First-principles data

[PET-MAD-S 1.6 (machine-learned potential)] InAgCs₂Cl₂F₄ (space group #139) (remark: doubtful: the cell and its end members may not have kept one structure): enthalpy of mixing ΔH_mix from the Fm3̄m end members Cs₂AgInCl₆ and Cs₂AgInF₆ = 49.39 meV atom⁻¹